First-principles data

crystal	system	theory	remark	log10 of the net rate per site in s⁻¹ at 150 °C, for this reaction in the absence of competing ones	log10 of the net rate per site in s⁻¹ at 250 °C, for this reaction in the absence of competing ones	log10 of the net rate per site in s⁻¹ at 350 °C, for this reaction in the absence of competing ones	log10 of the net rate per site in s⁻¹ at 450 °C, for this reaction in the absence of competing ones
β-Si3N4(0001) surface with OH and NH densities of 6.0 and 6.0 nm⁻², respectively	reaction N-H* + Mo(C6H6)2 → N-Mo(C6H6)(C6H6·H)*, 10 Pa gas pressure, 1.50 nm² cell	transition-state theory on rev-vdW-DF2//r2SCAN+rVV10	this method missed its lab check on sticking probabilities; a higher saddle may lie on the way; a lower path may exist; a structure isn't fully relaxed; from a constrained structure, not a true saddle; its electronic state is in doubt; the path runs on past a lower product; the path was followed in a higher electronic state; the product can fall back, so it assumes a further step that takes 1 s; the saddle may be that of another motion; the slab has a lower form; with estimated vibrations	-39.1	-34.2	-30.9	-28.5